compound	symmetry	method	cohesive energy E_coh from diffusion quantum Monte Carlo [eV per atom]
tetragonal Cd5OS4	No. 119	diffusion Monte Carlo on cohesion (with LDA's fixed nodes)	2.80
Pt2SeS	P-4m2	diffusion Monte Carlo on cohesion (with LDA's fixed nodes)	4.58
tetragonal ordered MgSe0.5S0.5	No. 115	diffusion Monte Carlo on cohesion (with LDA's fixed nodes)	3.76
ZnAl2O4 spinel	Fd-3m	diffusion Monte Carlo on cohesion (with LDA's fixed nodes)	5.68